Calculated properties

## MnCoSn$_{2}$ (space group #225)
PBEsol results
remark: not the ground state
cell parameter a: 6.310 angstrom
mass per unit volume: 9.287 g cm⁻³
average nearest-neighbor distance: 2.732 angstrom
minimum distance from Mn to its nearest neighbors: 2.732 angstrom
first-shell Mn bond distance (max.): 2.732 angstrom